PbZrO4 (I4_1md, #109) / r2SCAN + SOC / 900 K thermoelectric power (TEP) without doping -604 μV/K